PET-MAD-S 1.6 (machine-learned potential) gives Al$_5$As$_6$Ga$_2$InSb$_2$ (space group Pm, No. 6) a bulk modulus of 61 GPa.
DFT-r2SCAN gives N$_4$Nb$_2$TaZr (space group P-6m2, No. 187) (+3% strain along [0001], no Poisson relaxation) a density of states within about 0.2 eV of the Fermi level of 0.225 states/eV per atom, an energy relative to the unstrained cell of 18.52 meV/atom and a uniaxial stress, positive in tension of 17.94 GPa.
PET-OMat-S (machine-learned potential) predicts that NbNi$_2$Zr (space group Pm, No. 6) (remark: without LO-TO splitting) has a highest zone-center phonon of 238 cm⁻¹.
DFT-PBEsol predicts that AsPSnZn (space group Pmm2, No. 25) has a volume of 24.1 Å³ per atom.